Computed values

compound & space group & case & theory & remark & result \\
\hline
bare InP(110) & - & N atom (bonded to 2 C and Hf, and to In of the surface) of intact adsorbed HfCp(NMe2)3, coverage 0.68 per nm² & HSE06 ΔSCF on r2SCAN+rVV10 geometries & not checked against measurements & core-level N 1s binding-energy shift relative to N bonded to 2 C and Hf in gaseous HfCp(NMe2)3, a mean over 3 such atoms 0.47 eV \\
SiH$_{3}$CH$_{3}$* → SiH$_{2}$CH$_{3}$* + H* step on Si-terminated Mo$_{3}$Si(110) at a CH$_{3}$ precoverage of 7.4 nm⁻² & - & A = 1.35 nm² & optB88-vdW//rev-vdW-DF2 & not checked against measurements; the layer rearranges into a higher form than its reference, and a lower one may exist; the layer rearranges into a lower form than its reference; the layer has a lower arrangement that the search missed & reaction energy with each species adsorbed separately -0.37 eV \\
HfO$_{2}$(001) (monoclinic, hydroxylated, bridging OH at 7.6 nm⁻²) & - & intact adsorbed pyridine, adsorbate coverage of 0.95 per nm² & r2SCAN on r2SCAN+rVV10 geometries & - & change in vacuum level on adsorption (after minus before) -1.20 eV \\
2L-HfS$_{2}$ (antiparallel, AbC AcB → AbC BaC sliding) & - & 1 GPa pressure applied perpendicular to the layers, first letter is the lowest site, anion sites in capitals & optB86b-vdW & not checked against measurements & peak interlayer shear stress τ$_{max}$ 365 MPa \\
In-Ga-Zn oxide (amorphous, 2:3:1 metal atomic ratio) & - & O atom (neighbours Ga at 1.86 Å (which has 4 O), Zn at 1.91 Å (4 O), In at 2.11 Å (5 O)), defect-free, melt-quenched sample 7, broadened by 1 eV, energy scale aligned to the experimental peak of ZnO & r2SCAN with a full core hole & not checked against measurements; a learned potential made the glass & O K-edge XANES peak height (absolute cross section, peak 1 of 3) 1.09 Mb; O K-edge absorption cross section at the 2nd of 3 peaks 0.91 Mb; σ$_{abs}$ at the 3rd of 3 O K-edge peaks 0.48 Mb \\
β-Si$_{3}$N$_{4}$(0001) covered with NH$_{2}$ (6.0 nm⁻²) and NH (6.0 nm⁻²) & - & band of the symmetric N-H stretch of NH2 bonded to Si (one mode per cell) at the reacting site after the step Ru(dmbd)(CO)3 → Ru(dmbd)(CO)2* + CO (dmbd = 2,3-dimethylbutadiene), simulation cell of 1.5 nm² & rev-vdW-DF2 & the product may have lower forms & avg. bond length (stretching bonds) 1.024 Å \\
cassiterite (SnO$_{2}$) & - & Sn monovacancy, N↑ − N↓ equivalent to 2 μB at q = -2 and 1 μB at q = -3 & HSE06 hybrid DFT & one charge is never the lowest (negative U); such energies were too low in their lab check & E$_{opt}$ (vertical), electron photoionization to the conduction band from charge -3 1.69 eV; photon energy of vertical emission on hole capture at charge -3, if radiative 1.18 eV \\
aqueous conversion of [Fe(C6H15NO3)(H2O)5]³⁺ (octahedral, sextet, ligand bound by 1 alcohol O, protonated at alcohol O ×2 and amine N) to [Fe(C6H16NO3)(OH)(H2O)4]³⁺ (octahedral, sextet, ligand bound by 1 alcohol OH, protonated at alcohol O ×2, amine N and coordinated alcohol O) & - & balanced by liquid water; ligand, in any protonation state: triethanolamine & PBE0-D3(BJ)/SMD//B3LYP-D4 with no outer waters & not checked against measurements & standard Gibbs energy change (ΔG°, 25 °C) 19.3 kJ mol⁻¹ \\
Ni$_{3}$Si & Pm-3m & Os at the Ni position & RPBE on r2SCAN geometries & not checked against measurements & solution energy of Os relative to bulk Os and bulk Ni 1.19 eV \\
β-Ga$_{2}$O$_{3}$(010) slab in vacuum (10 cation layers, bulk space group C2/m) & - & indexed in a 12.2 × 3.0 × 5.8 Å basis, double-sided NH$_{3}$ adsorption, 3 per side per 69 Å² cell & r2SCAN+rVV10 & not checked against measurements & (d_1,2 − d$_{bulk}$)/d$_{bulk}$ for cation planes numbered from the surface (mean over both sides of the slab) -9.0 %; (d_2,3 − d$_{bulk}$)/d$_{bulk}$ for cation planes numbered from the surface (mean over both sides of the slab) 5.3 %; (d_3,4 − d$_{bulk}$)/d$_{bulk}$ for cation planes numbered from the surface (mean over both sides of the slab) -1.8 %; (d_4,5 − d$_{bulk}$)/d$_{bulk}$ for cation planes numbered from the surface (mean over both sides of the slab) 1.1 %; (d_5,6 − d$_{bulk}$)/d$_{bulk}$ for cation planes numbered from the surface (mean over both sides of the slab) -1.0 % \\
amorphous InGaZnO4 & - & reaction In-O + NH3 → In-NH2 + H-O of one molecule with one In-O bond, at one 2.19 Å bond picked as typical, with the attacked In bonded to 6 O, and the leaving O to 4 In at angles of 108°, 112° and 139° to the bond & rev-vdW-DF2 on r2SCAN+rVV10 geometries & not checked against measurements; a learned potential made the glass; the search is unsure in glasses with a metal & energy of the pre-reaction complex relative to the gas-phase molecule and the bare glass 1.40 eV \\
GaN & - & Si–vacancy complex ($\mathrm{Si_{Ga}}$–$\mathrm{V_{Ga}}$), charge -2, C1 symmetry, local vibrational mode: the 2nd highest of 6 found about its light atoms, mostly of atoms other than the defect's Si & r2SCAN meta-GGA & the defect has a further local mode, which wasn't calculated; may lie within the host's longitudinal optical band & modal KE fraction (N neighbour, 1.79 Å from defect Si) 0.40; fraction of the mode's kinetic energy on an N atom 1.80 Å from the defect's Si (larger fraction of 2 such atoms) 0.16; fraction of the mode's kinetic energy on an N atom 1.80 Å from the defect's Si (smaller fraction of 2 such atoms) 0.12; proportion of the vibrational mode's kinetic energy localised on the silicon of the defect 0.08; modal KE fraction (N neighbour, 1.69 Å from defect Si) 0.03 \\
adlayer of NO on the Al-terminated (100) surface of NiAl & - & A = 1.0 nm² & r2SCAN+rVV10//rev-vdW-DF2 & not checked against measurements; at best metastable in rev-vdW-DF2; may be too high, as it was run without spin & mean adsorption energy (per adsorbate, negative for favorable adsorption) at a surface density of 4.0 nm⁻² -3.99 eV; mean adsorption energy (per adsorbate, negative for favorable adsorption) at a surface density of 8.0 nm⁻² -4.00 eV \\
hexagonal La$_{2}$O$_{3}$ & P-3m1 & Hf–Y complex ($\mathrm{Hf_{La}}$–$\mathrm{Y_{La}}$), charge +1, on the O site with 4 La at 2.37 to 2.45 Å, atom: Hf with 6 O at 2.10 to 2.17 Å, part of the defect & r2SCAN ΔSCF & such values missed their lab check, which had only other elements; the frozen core may make Hf's shifts 10 to 20% too large & ΔE$_{B}$(Hf 4f) relative to Hf_La (q = +1) -0.03 eV; initial-state term of ΔE$_{B}$(Hf 4f) (reference: Hf on the La site, defect charge +1) -0.04 eV; final-state contribution to the Hf 4f core-level shift relative to Hf on the La site in charge state +1 0.01 eV \\
BP:Te (F-43m, [Te] = 2.7×10²¹ cm⁻³, 6.25% of the P sublattice) & - & neutral dopants in a periodic supercell, undoped r2SCAN lattice parameters, without SOC & LAK on r2SCAN geometries & not checked against measurements & free-electron density normalized to the dopant density (n/N$_{dop}$) 1 \\
B replacing the dangling-bond Si (backed by two Si and one O) near HfSiO$_{4}$ on Si(001) & - & 0.6 Å inside the Si from interface 2, where its bottom (001) surface meets HfSiO$_{4}$ & HSE06 hybrid DFT & one site in one model & net spin magnetic moment in charge state 0 0.00 μB; minimum bond length at the B atom (B–O bond), charge state 0 1.347 Å; Q(B) from IAO analysis, charge state 0 0.02 e \\
amorphous Ga-Zn oxide (Ga:Zn = 2:1) & - & Zn atom (bonded to 4 O; 3.60 Å from the defect) at an O vacancy holding two H (charge 0; as two H on metals; the missing O was bonded to 2 Ga and 2 Zn; nearest metals Ga at 2.2 Å, Ga at 2.4 Å, Zn at 2.5 Å, Zn at 2.6 Å and Ga at 3.6 Å) & HSE06 on r2SCAN geometries & such values missed their lab check; a learned potential made the glass & ⁶⁷Zn quadrupolar coupling constant C_Q 26.2 MHz \\
reaction Cu(dmap)2* + H* → Cu(dmap)* + Hdmap* on Al/Cu-terminated η2-CuAl(001) (axes b < c < a) & - & Hdmap: 1-dimethylamino-2-propanol, dmap: 1-dimethylamino-2-propoxide & rev-vdW-DF2 & this method missed its lab check & energy barrier measured from the isolated adsorbed reactants 1.91 eV \\
5-layer stack of H-MoTe2 in AbA CaC AbA BcB CaC stacking & - & sites labeled bottom to top, uppercase for anions and lowercase for cations & HSE06 on r2SCAN+rVV10 geometries & not checked against measurements & conduction band minimum at 0.60 of the way along Γ–K relative to the top vacuum level -3.914 eV; layer 1 character of the conduction-band minimum (bottom layer = 1) 14 %; layer 2 character of the conduction-band minimum (bottom layer = 1) 43 %; layer 3 character of the conduction-band minimum (bottom layer = 1) 30 %; layer 4 character of the conduction-band minimum (bottom layer = 1) 11 %; layer 5 character of the conduction-band minimum (bottom layer = 1) 2 % \\
4H-SiC & - & N–Si complex ($\mathrm{N_{C}}$–$\mathrm{Si_{C}}$), 4H polytype, charge 0, spin 1/2, on the hexagonal site of C and the quasi-cubic site of C, about Cs symmetry, nucleus: Si with 4 Si at 2.15 to 2.19 Å, part of the defect, 2.17 Å from the atom with the most spin & r2SCAN on HSE06 geometries & this charge is never the stable one & integrated spin magnetization in the atom's Voronoi volume 0.007 electrons \\
a-CaMgSi$_{2}$O$_{6}$ & - & reaction Ca-O + H2 → Ca-H + H-O of one molecule with one Ca-O bond, one typical bond of length 2.47 Å, attacked Ca linked to 5 O, leaving O linked to 1 Si, 2 Mg and 1 Ca making 92°, 97° and 117° with the bond & r2SCAN on r2SCAN+rVV10 geometries & barely checked against measurements; a learned potential made the glass; other bonds change too; probably about 0.2 eV too low, to judge by coupled cluster on molecules; the search is unsure in glasses with a metal & E$_{act}$ with respect to the molecule's most favorable state next to the bond 2.75 eV \\
Bi-doped Si$_{3}$Ge (P-4m2, 1.04% of Si sites substituted, 3.8×10²⁰ cm⁻³) & - & ordered (non-random) alloy, ordered array of neutral dopants, site adjacent to 2 Si and 2 Ge atoms, undoped-host r2SCAN cell, site point group C2v, SOC off & TASK on r2SCAN geometries & not checked against measurements; another form is close in energy, and other methods may prefer it & free-electron density normalized to the dopant density (n/N$_{dop}$) 1 \\
Si & - & B–Fe complex ($\mathrm{B_{Si}}$–$\mathrm{Fe_{i}}$), charge +1, Cs but nearly C3v symmetry, local vibrational mode: the highest of 2 & PBEsol at r2SCAN's lattice & - & harmonic vibrational frequency (64-site supercell, single k-point) 627 cm^-1 \\
SiH$_{3}$Cl* → SiH$_{3}$* + Cl* step on Si-terminated t-WSi$_{2}$(112) at a CO precoverage of 9.6 nm⁻² & - & A = 1.24 nm² & optB88-vdW//rev-vdW-DF2 & the same calculation in rev-vdW-DF2 missed its lab check on clean surfaces' barriers; the layer has a lower arrangement that the search missed; the surface itself rearranges; counts from the reactant's rearranged layer; the top may be too high, as its layer is in a higher form than the reactant's; the search may have missed a lower arrangement of the layer; may include a further rebuilding of the surface; the layer is metastable; it binds differently on the clean surface & ΔΔE_TS (covered − clean, each vs. gas phase) 1.09 eV \\
α-Al2O3 & R-3c & C on O's site next to Zr on Al's site, charge 0, spin 1/2, about C1 symmetry, nucleus: Al with 5 O at 1.87 to 2.05 Å and 1 C at 1.92 Å, 1.92 Å from the atom with the most spin & DD-PBE0 on HSE06 geometries & - & ²⁷Al C$_{Q}$ -12.9 MHz; integrated spin magnetization in the atom's Voronoi volume 0.004 electrons \\
F/Si$_{0.5}$Ge$_{0.5}$(100)-(2×1) at a coverage of one F on each dimer atom & - & etch step (*Si)GeF3 + *Ge-F → *Si + *Ge + GeF4(g) (GeF4 leaving, with a neighbour's F; once the site has reacted with 2 F2), at the Ge that starts bonded to F at 1.70, F at 1.76, F at 1.76, F at 2.27 and Si at 2.37 Å, whose 2.37 Å bond breaks, 1.22 nm² cell & RPBE//r2SCAN+rVV10 & not checked against measurements; may include the relief of strain in an etched pit; one random arrangement of the alloy & reaction energy, products adsorbed (before desorption) 0.37 eV \\
F⁻/NH$_{4}$⁺-driven aqueous cleavage of the Si-O bond in the SiO_xN_y model cluster Si(NH$_{2}$)$_{3}$-OSiH$_{3}$ & - & associative route in 1 M pre-associated etchant with 3 extra explicit solvent waters & ωB97M-V/C-PCM//B3LYP-D4 & this method missed its lab check; probably overstates the barrier, as another protonated group would leave first & ΔG‡(25 °C, largest rise from reactants or any earlier minimum, incl. off-path) 75.5 kJ mol⁻¹; common logarithm of the transition-state theory (TST) rate per bond per second with 1 molar pre-associated etchant at 25 °C -0.4 \\
in-plane diffusion of Cl in the Σ3 (112)/[1-10] symmetric tilt GB of BCC W & - & - & r2SCAN meta-GGA & this method missed its lab check; metastable, as the host can rebuild around the defect & Q ∥ [1-10] (incl. any defect formation) 3.42 eV; Q ∥ [11-1] (incl. any defect formation) 3.33 eV \\
alpha-BeO & - & Li at the Be position, net charge -1 e & r2SCAN meta-GGA & - & q$_{Bader}$(O) averaged over 4 atoms 1.8 Å from the defect center -1.69 e; q$_{Bader}$(Be) averaged over 10 atoms 2.7 Å from the defect center 1.72 e; net Bader charge of one oxygen atom located 2.7 Å from the centre of the defect -1.73 e \\
reactant complex (RC) of the protolysis In(OH)$_{2}$Cl(g) + H$_{2}$O(g) → In(OH)$_{3}$(g) + HCl(g) & - & spin multiplicity 1 & ωB97X-D3(BJ) & - & distance between the H and Cl atoms that become bonded in the reaction 4.42 Å; H-Cl Mayer bond order (bond formed by the reaction) 0.00 \\
θ-TaN(0001), with a full layer of NH in the places of the next N & - & Si atom (in C3H9Si; bonded to 3 C, and to N of the surface) of the adsorbed product of the step N-H* + SiMe3(NMe2) → N-SiMe3* + HNMe2, adsorbate coverage of 1.12 per nm² & r2SCAN ΔSCF on r2SCAN+rVV10 geometries & its lab check passed, but had no case like this; an idealized termination; the program warned about the relaxation's electronic state; the slab is probably too thin, so it may be 0.4 eV off; the product may have lower forms; the hole is probably overscreened in this small cell & binding energy of the Si 2p3/2 photoemission line (zero at the Fermi level, calibrated using one measured line) 100.41 eV \\
gaseous Mg(NHMe)(NEtMe) & - & name: (ethylmethylamido)(methylamido)magnesium & ωB97M-V without VV10//ωB97X-D3(BJ) & - & net dipole moment 0.71 D \\